First-principles data

At the r2SCAN level, CoGaAl₂O₆ in Cm shows a bulk modulus K of 200 GPa. According to r2SCAN, K5InMo4O16 in C2/c has a bulk modulus K of 42 GPa. According to r2SCAN, La₂Ti₃O₉ in Cm has a bulk modulus K of 185 GPa. At the r2SCAN level, W₅Mo₄Re₃Si₂₄ in C2/m shows a bulk modulus K of 231 GPa. According to r2SCAN, GdAgCd₁₀O₈S₄ in P1 has a bulk modulus K of 82 GPa. At the r2SCAN level, Nb2Mo2O11 in P-1 shows a bulk modulus K of 131 GPa. At the r2SCAN+rVV10 level, LaZnSbTe in P-3m1 shows a bulk modulus K of 30 GPa. According to r2SCAN, Sr₈O in Fm3̄m has a bulk modulus K of 14 GPa.